Computed values

r2SCAN on r2SCAN+rVV10 geometries run on (101) surface of α-cristobalite SiO2 with a single-silanol density of 4.9 nm⁻², C atom (in C2H6Si; bonded to 3 H and Si; one of 2 alike) of the adsorbed product of the step O-SiMe2(NMe2)* + H → O-SiMe2* + HNMe2 (earlier: SiMe2(NMe2)2 binds at O-H and loses NMe2 as HNMe2), adsorbed at an areal density of 0.61/nm² (remark: the product may have lower forms) finished: Bader charge of C (ground state) = -0.77 e, Bader charge of C (with the core hole, counting its charge) = -1.43 e, adsorbate's gain of Bader electrons with the core hole (which overstates the charge transfer) = 0.12, range of the initial-state C 1s shifts over the like atoms (highest less lowest) = 0.08 eV
r2SCAN on r2SCAN+rVV10 geometries run on β-Si3N4 (0001) with surface densities of 6.0 nm⁻² for NH2 and 6.0 nm⁻² for NH, C atom (bonded to 2 H, O and C; one of 4 alike) of intact adsorbed Hf(OEt)4, adsorbed at an areal density of 0.67/nm² finished: Bader charge of C (ground state) = 0.56 e, Bader charge of C (with the core hole, counting its charge) = -0.56 e, adsorbate's gain of Bader electrons with the core hole (which overstates the charge transfer) = 0.07, range of the initial-state C 1s shifts over the like atoms (highest less lowest) = 0.22 eV
r2SCAN on r2SCAN+rVV10 geometries run on Ir(111)-(2×2) with 0.25 ML of O in fcc sites, C atom (bonded to H, 2 C and Pt, and to Ir of the surface) of intact adsorbed Pt(MeCp)Me3, adsorbed at an areal density of 0.98/nm² finished: Bader charge of C (ground state) = -0.19 e, Bader charge of C (with the core hole, counting its charge) = -1.16 e, adsorbate's gain of Bader electrons with the core hole (which overstates the charge transfer) = 0.66
r2SCAN on r2SCAN+rVV10 geometries run on Si(111)–CH3 (one Si–CH3 bond on each surface Si), surface C atom (bonded to 3 H, and to C of the adsorbate; 2.1 Å above the adsorbate-free surface's top heavy atom) beside reacted CO2 (turned into C2H3O2 (with CH3 from the slab, on Si)), adsorbed at an areal density of 0.87/nm² (remark: other products may be lower) finished: Bader charge of C (ground state) = -0.03 e, Bader charge of C (with the core hole, counting its charge) = -1.11 e
r2SCAN on r2SCAN+rVV10 geometries run on bare m-HfO2(-111) surface, C atom (bonded to 3 H and Al) of intact adsorbed AlMe2Cl, adsorbed at an areal density of 0.76/nm² finished: Bader charge of C (ground state) = -0.75 e, Bader charge of C (with the core hole, counting its charge) = -1.37 e, adsorbate's gain of Bader electrons with the core hole (which overstates the charge transfer) = 0.11
r2SCAN on r2SCAN+rVV10 geometries run on adsorbate-free Ru(0001), C atom (bonded to 3 H and C) of intact adsorbed HexSH, adsorbed at an areal density of 0.99/nm² (remark: at best metastable, as a reacted form is lower) finished: Bader charge of C (ground state) = 0.01 e, Bader charge of C (with the core hole, counting its charge) = -1.11 e, adsorbate's gain of Bader electrons with the core hole (which overstates the charge transfer) = 0.37
r2SCAN (VASP) run on SiC [P63mc], C on Si's site at the quadruple Shockley stacking fault (4,4) on (0001), 4H polytype, Zhdanov numbers counted towards the Si face, charge 0 finished: Bader charge of C (on the site nearest the fault plane) = 0.1 e, shortest C-C distance (on the site nearest the fault plane) = 1.679 Å, displacement of C off its site (on the site nearest the fault plane) = 0.01 Å, Bader charge of C (far from the fault) = 0.1 e, shortest C-C distance (far from the fault) = 1.677 Å, displacement of C off its site (far from the fault) = 0.01 Å
r2SCAN on r2SCAN+rVV10 geometries run on clean RuAl(110) surface, C atom (bonded to 2 C and O, and to Ru of the surface; one of 2 alike) of intact adsorbed acetylacetone (enol), adsorbed at an areal density of 1.00/nm² finished: Bader charge of C (ground state) = 0.28 e, Bader charge of C (with the core hole, counting its charge) = -0.68 e, adsorbate's gain of Bader electrons with the core hole (which overstates the charge transfer) = 0.80, range of the initial-state C 1s shifts over the like atoms (highest less lowest) = 0.28 eV
r2SCAN on r2SCAN+rVV10 geometries run on amorphous Al2O3 with 7.2 OH groups/nm², C atom (bonded to 3 H and C; C-C 1.49 Å) of intact adsorbed acetone, adsorbed at an areal density of 0.90/nm² (remark: one small patch, and a learned potential made the glass; the surface is metastable, as it has a lower form) finished: Bader charge of C (ground state) = -0.04 e, Bader charge of C (with the core hole, counting its charge) = -1.12 e, adsorbate's gain of Bader electrons with the core hole (which overstates the charge transfer) = 0.13
r2SCAN on r2SCAN+rVV10 geometries run on hydroxylated anatase TiO2(001), with 4.7 terminal OH per nm², C atom (in C6H19N2Si, which has no bond to the surface; bonded to 3 H and Si; C-Si 1.85 Å) of reacted SiMe2(NMe2)2 (turned into C6H19N2Si (with H from the slab, with no bond to the surface)), coverage 0.78 per nm² (remark: the real surface's full reconstruction is left out; other products may be lower) finished: Bader charge of C (ground state) = -0.81 e, Bader charge of C (with the core hole, counting its charge) = -1.44 e, adsorbate's gain of Bader electrons with the core hole (which overstates the charge transfer) = 0.06
r2SCAN on r2SCAN+rVV10 geometries run on bare CoSi2(111) slab whose topmost trilayer is Si–Co–Si, C atom (bonded to H and 2 C; one of 5 alike) of intact adsorbed aniline, adsorbed at an areal density of 0.91/nm² finished: Bader charge of C (ground state) = 0.01 e, Bader charge of C (with the core hole, counting its charge) = -1.26 e, adsorbate's gain of Bader electrons with the core hole (which overstates the charge transfer) = 0.64, range of the initial-state C 1s shifts over the like atoms (highest less lowest) = 0.24 eV
r2SCAN on r2SCAN+rVV10 geometries run on adsorbate-free W(110), C atom (bonded to 3 H and C) of intact adsorbed EtOH, adsorbed at an areal density of 0.88/nm² finished: Bader charge of C (ground state) = 0.01 e, Bader charge of C (with the core hole, counting its charge) = -1.13 e, adsorbate's gain of Bader electrons with the core hole (which overstates the charge transfer) = 0.34
r2SCAN on r2SCAN+rVV10 geometries run on Mo(110), with half a layer of O in threefold hollows (2×1), C atom (bonded to 3 H and C; 2.5 Å above the adsorbate-free surface's top heavy atom) of intact adsorbed acetylacetone (enol), coverage 0.89 per nm² (remark: at best metastable, as a reacted form is lower) finished: Bader charge of C (ground state) = 0.05 e, Bader charge of C (with the core hole, counting its charge) = -1.13 e, adsorbate's gain of Bader electrons with the core hole (which overstates the charge transfer) = 0.62
r2SCAN on r2SCAN+rVV10 geometries run on adsorbate-free Cu(111), C atom (bonded to 3 H and C; one of 4 alike) of intact adsorbed SiH3(NiPr2), adsorbed at an areal density of 1.14/nm² (remark: at best metastable, as a reacted form is lower) finished: Bader charge of C (ground state) = 0.02 e, range of the initial-state C 1s shifts over the like atoms (highest less lowest) = 0.14 eV
r2SCAN on r2SCAN+rVV10 geometries run on pristine NiSi(010) in the Pnma setting with b as the smallest lattice parameter, C atom (in CH3; bonded to 3 H, and to Si of the surface) of reacted ZnMe2 (split into CH3Zn (on Ni and Si) and CH3 (on Si)), adsorbed at an areal density of 0.89/nm² (remark: the thin slab distorts; the surface is metastable, as it has a lower form; other products may be lower) finished: Bader charge of C (ground state) = -0.70 e, Bader charge of C (with the core hole, counting its charge) = -1.41 e, adsorbate's gain of Bader electrons with the core hole (which overstates the charge transfer) = 0.46
r2SCAN on r2SCAN+rVV10 geometries run on gaseous diethylselenium (SeEt2), C atom (bonded to 3 H and C; one of 2 alike), isolated, in vacuum finished: Bader charge of C (ground state) = 0.06 e, Bader charge of C (with the core hole, counting its charge) = -1.13 e
r2SCAN on r2SCAN+rVV10 geometries run on clean C54-TiSi2(001), C atom (bonded to 3 H and Si, and to Ti of the surface; one of 2 alike) of intact adsorbed SiMe3(NHSiMe3), adsorbed at an areal density of 0.64/nm² (remark: the thin slab distorts; the surface is metastable, as it has a lower form; a bond of the surface opens) finished: Bader charge of C (ground state) = -0.84 e, Bader charge of C (with the core hole, counting its charge) = -1.51 e, adsorbate's gain of Bader electrons with the core hole (which overstates the charge transfer) = 0.33, range of the initial-state C 1s shifts over the like atoms (highest less lowest) = 0.12 eV
r2SCAN meta-GGA run on m-O2Zr, Ge_Zr-C_O associate, charge -2, on the O site with 4 Zr at 2.15 to 2.27 Å, atom: C with 1 Ge at 1.90 Å and 3 Zr at 2.24 to 2.31 Å, part of the defect finished: Bader charge of C (ground state) = -1.63 e
r2SCAN on r2SCAN+rVV10 geometries run on bare Rh(111), C atom (bonded to 3 H and N; one of 6 alike) of intact adsorbed SiH(NMe2)3, coverage 1.01 per nm² (remark: partly dissociated, with a bond stretched by over 18%; at best metastable, as a reacted form is lower) finished: Bader charge of C (ground state) = 0.28 e, Bader charge of C (with the core hole, counting its charge) = -0.79 e, adsorbate's gain of Bader electrons with the core hole (which overstates the charge transfer) = 0.57, range of the initial-state C 1s shifts over the like atoms (highest less lowest) = 0.38 eV